Computed values

Calculations on BiSiAsO5 (Cc) with r2SCAN meta-GGA yield a theoretical density of 5.83 g/cc, an E_compound − E_competing phases of 66 meV atom⁻¹ and an atomisation energy per atom of 4.91 eV atom⁻¹.
Calculations on C₃S₂ (Cmce) with r2SCAN+rVV10 yield a theoretical density of 1.62 g/cc, an E_compound − E_competing phases of 661 meV atom⁻¹ and an atomisation energy per atom of 5.20 eV atom⁻¹.
With r2SCAN+rVV10, we obtain for Sn₃Cu₄Sb (P6̄m2) a theoretical density of 8.21 g/cc, an E_compound − E_competing phases of 5 meV atom⁻¹, an atomisation energy per atom of 3.72 eV atom⁻¹ and a density of states at the Fermi energy of 0.36 per eV per atom.
Calculations on cubic V₂HfO₇ (Pa3̄) with r2SCAN meta-GGA yield a theoretical density of 3.73 g/cc, an E_compound − E_competing phases of -41 meV atom⁻¹ and an atomisation energy per atom of 6.48 eV atom⁻¹.
Calculations on Se₅S (P1) with r2SCAN+rVV10 yield a theoretical density of 4.45 g/cc, an E_compound − E_competing phases of 39 meV atom⁻¹ and an atomisation energy per atom of 2.73 eV atom⁻¹.
Calculations on Hg₅Hf₉C₈ (C2/m) with r2SCAN meta-GGA yield a theoretical density of 12.98 g/cc, an E_compound − E_competing phases of 12 meV atom⁻¹, an atomisation energy per atom of 6.29 eV atom⁻¹ and a density of states at the Fermi energy of 0.29 per eV per atom.
With r2SCAN+rVV10, we obtain for Y₂SiS (R3̄m) a theoretical density of 4.27 g/cc, an E_compound − E_competing phases of 59 meV atom⁻¹, an atomisation energy per atom of 5.75 eV atom⁻¹ and a density of states at the Fermi energy of 0.21 per eV per atom.
With r2SCAN meta-GGA, we obtain for Co₄₇FeSi₂₃B (Pm) a theoretical density of 7.71 g/cc, an E_compound − E_competing phases of 30 meV atom⁻¹, an atomisation energy per atom of 5.02 eV atom⁻¹ and a density of states at the Fermi energy of 0.45 per eV per atom.
Calculations on MoLaSbO₆ (P4̄2₁m) with r2SCAN meta-GGA yield a theoretical density of 5.29 g/cc, an E_compound − E_competing phases of 56 meV atom⁻¹ and an atomisation energy per atom of 5.67 eV atom⁻¹.
Calculations on Sc₈Gd₇BaHO₁₅ (Cm) with r2SCAN meta-GGA yield a theoretical density of 5.33 g/cc, an E_compound − E_competing phases of 152 meV atom⁻¹ and an atomisation energy per atom of 6.22 eV atom⁻¹.
With B3LYP, we obtain for Cu₁₆LuB₁₅S₃₂ (P4̄) a theoretical density of 4.03 g/cc and an E_compound − E_competing phases of 94 meV atom⁻¹.
Calculations on PdBi3 (Ccce) with r2SCAN meta-GGA yield a theoretical density of 11.03 g/cc, an E_compound − E_competing phases of 47 meV atom⁻¹, an atomisation energy per atom of 2.85 eV atom⁻¹ and a density of states at the Fermi energy of 0.45 per eV per atom.